Compound & Symmetry & System & lab value & Functional & Remark & Result \\
\hline
Ge$_9$Si$_5$ & Cm, monoclinic & - & - & DFT (PBEsol) & - & lattice constant a 6.849 Å; lattice constant b 3.954 Å; lattice constant c 22.71 Å \\
epsilon-iron monosilicide & P2$_1$3, cubic & Mn$_\text{Fe}$ center, doped with 25% manganese & - & DFT (r2SCAN) & doubtful: the cells may be in different spin or electronic states, so their differences needn't come from the stated change & lattice constant a 4.466 Å; mean distance from the doped site to its 13 nearest neighbours 2.558 Å; change in volume per atom 4.213 % \\
Ge$_7$Si & Amm2, orthorhombic & P$_\text{Si}$ center, site fraction 1/4 & - & DFT (PBEsol) & - & lattice constant a 4.051 Å; lattice constant b 7.978 Å; lattice constant c 11.21 Å; mean distance from the doped site to its 4 nearest neighbours 2.432 Å; change in volume per atom 0.405 % \\
BCo$_2$Fe & Pnma, orthorhombic & Mn$_\text{Fe}$ center, doped with 12.5% manganese & - & DFT (PBEsol) & - & lattice constant a 5.221 Å; lattice constant b 6.476 Å; lattice constant c 4.348 Å; mean distance from the doped site to its 2 nearest neighbours 2.118 Å; change in volume per atom 0.330 % \\
CdI2-type iron dibromide & - & - & a = 3.74, c = 6.17 Å (CdI2 type), density 4.636 g/cm³ (298 K) & rev-vdW-DF2 & - & lattice constant a 3.674 Å; lattice constant c 6.215 Å; density 4.930 g/cm³; mean distance to the nearest neighbour 2.602 Å; mean spacing of the layers 6.215 Å \\
N$_2$SrZn$_2$ & P2/m, monoclinic & - & - & DFT (PBEsol) & - & lattice constant a 4.037 Å; lattice constant b 3.372 Å; lattice constant c 5.561 Å; density 5.642 g/cm³; mean distance to the nearest neighbour 2.082 Å; β of the conventional cell 106.7 ° \\
rhombohedral moly disulfide & - & - & a = 3.16, c = 18.45 Å (molybdenite-3R), density 5.0098 g/cm³ (3R, single crystal) & PBE+D3(BJ) & - & lattice constant a 3.152 Å; lattice constant c 17.96 Å; density 5.160 g/cm³; mean distance to the nearest neighbour 2.399 Å; mean spacing of the layers 5.987 Å \\
Sb$_2$SeTe$_2$ & R3m, rhombohedral & - & - & PBE+D3(BJ) & - & lattice constant a 4.195 Å; lattice constant c 29.06 Å; density 6.497 g/cm³; mean distance to the nearest neighbour 2.953 Å; mean spacing of the layers 9.688 Å \\
AgB & P6$_3$/mmc, hexagonal & - & - & DFT (r2SCAN) & - & lattice constant a 4.340 Å; lattice constant c 3.163 Å; density 7.638 g/cm³; mean distance to the nearest neighbour 2.044 Å; mean distance from B to its 2 nearest neighbours 1.582 Å \\
strontium cerium oxide & P3m1, trigonal & - & - & DFT (PBE) & - & lattice constant a 3.859 Å; lattice constant c 6.077 Å \\
HfTeS2 & P21/m & - & - & PBE+D3(BJ) & doubtful: differences from other cells or methods may come from unequal k-meshes, smearings or other settings & lattice constant a 5.053 Å; lattice constant b 3.707 Å \\
CaCdZnSb2 & P3m1 & - & - & DFT (PBEsol) & - & lattice constant a 4.534 Å; lattice constant c 7.443 Å; density 5.782 g/cm³; mean distance to the nearest neighbour 2.857 Å; shortest distance between two atoms 2.765 Å \\
Cd$_6$S$_3$SeTe$_2$ & P31m, trigonal & P$_\text{S}$ center, site fraction 1/9 & - & DFT (PBE) & - & lattice constant a 7.547 Å; lattice constant c 7.249 Å; mean distance from the doped site to its 4 nearest neighbours 2.517 Å; change in volume per atom -0.211 % \\
sodium yttrium tetrafluoride & R$\bar{3}$m, rhombohedral & O$_\text{F}$ center (10-fold site), doped with 6.25% oxygen & - & DFT (PBE) & doubtful & lattice constant a 3.956 Å; lattice constant c 19.18 Å; mean distance from the doped site to its 10 nearest neighbours 2.577 Å \\
BaCuO$_3$Sr & Pmmn, orthorhombic & - & - & DFT (PBE) & - & lattice constant a 3.686 Å; lattice constant b 4.082 Å; lattice constant c 12.92 Å; density 5.748 g/cm³; mean distance to the nearest neighbour 2.171 Å; shortest distance between two atoms 1.932 Å \\
As$_4$BGa$_2$In & Pm, monoclinic & - & - & DFT (PBEsol) & - & lattice constant a 6.521 Å; lattice constant b 3.886 Å; lattice constant c 6.813 Å \\